Simulation summary

Formula  Symmetry  Theory  Volume per atom [Å^3/atom]
ilmenite-type TiSnO3  R-3  HSE06+D3  14.6